Calculated properties

- polar orthorhombic (Pca21) ZrO2 with Ca on 3.12% of the cation sites and W on 3.12% of the cation sites, stress-free, one quasi-random Zr30CaWO64 cell, uniform polarization reversal with the polar and spacer layers swapping roles: r2SCAN+rVV10 mean anion displacement relative to the cations 0.569 Å, effective charge per anion over the polarisation reversal path -1.97 e
- diamond cubic Si (Fd-3m), Al on Si's site next to interstitial C, net spin 1 μB at charge 0 and 0 μB at charge -1, in a metastable form at charge 0: DD-r2SCAN + one-dimensional multiphonon theory with HSE06 coupling (remark: other routes probably dominate; such values missed their lab check badly, and real capture can be far faster) direct multiphonon electron capture cross-section at 300 K, charge state 0 1.3e-18 cm²
- niobium disilicide (P6222, No. 180), diffusion of interstitial tungsten: DFT (r2SCAN) net atomic charge of W from Bader analysis, lowest-energy state -1.16 e, local magnetic moment on W in the most stable configuration 0 Bohr magnetons, defect-induced volume change upon relaxation, lowest-energy state 26.3 Å³, shortest W–Si interatomic distance in the most stable configuration 2.28 Å, shortest W–Nb interatomic distance in the most stable configuration 2.58 Å
- amorphous In-Zn oxide (In:Zn = 1:5), Zn atom (neighbours O at 1.94, 1.95 and 1.95 Å; H at 1.65 Å; nearest metal Zn at 2.85 Å; 1.65 Å from the defect) at an O vacancy holding two H (charge 0; as two H on metals; the missing O was bonded to 2 In and 2 Zn; nearest metals Zn at 2.1 Å, Zn at 2.1 Å, In at 2.2 Å, In at 2.8 Å and Zn at 3.2 Å): HSE06 ΔSCF on r2SCAN geometries (remark: not checked against measurements; a learned potential made the glass) Zn 2p core-level binding energy shift relative to the Zn average in the defect-free film -0.11 eV